{"formula": "clean monoclinic HfO₂(1̄11) slab", "case": "surface O atom (bonded to 3 Hf, and to Mo of the adsorbate; 1.2 Å below the adsorbate-free surface's top heavy atom) beside the adsorbed product of the step MoO2Cl2 → MoO2Cl* + Cl*, coverage 0.76 per nm²", "xc": "r2SCAN ΔSCF on r2SCAN+rVV10 geometries", "remark": "its lab check passed, but had no case like this; the product may have lower forms", "O 1s core-electron binding energy (CEBE) from the adsorbate-free substrate's vacuum level on a scale anchored to one measured line [eV]": 535.61, "XPS chemical shift of O 1s from the substrate component [eV]": 0.13, "initial-state term of ΔEB(O 1s) relative to the substrate line [eV]": 0.12, "final-state (screening) contribution to the O 1s binding energy shift from the substrate line [eV]": 0.01}
{"formula": "a-SiO₂ (4.1 OH/nm²)", "case": "surface O atom (bonded to H and Si, and to Hf of the adsorbate; 0.6 Å below the adsorbate-free surface's top heavy atom) beside the adsorbed product of the step O-H* + (O)2Hf(NEtMe)2* → (O)3Hf(NEtMe)* + HNEtMe (earlier: Hf(NEtMe)4 binds at O-H and loses NEtMe as HNEtMe, then the grafted group loses NEtMe as HNEtMe to another O-H), coverage 0.69 per nm²", "xc": "r2SCAN ΔSCF on r2SCAN+rVV10 geometries", "remark": "its lab check passed, but had no case like this; one small patch, and a learned potential made the glass; the surface is metastable, as it has a lower form; the product may have lower forms", "O 1s core-electron binding energy (CEBE) from the adsorbate-free substrate's vacuum level on a scale anchored to one measured line [eV]": 539.30, "XPS chemical shift of O 1s from the substrate component [eV]": 1.10, "initial-state term of ΔEB(O 1s) relative to the substrate line [eV]": 0.87, "final-state (screening) contribution to the O 1s binding energy shift from the substrate line [eV]": 0.23}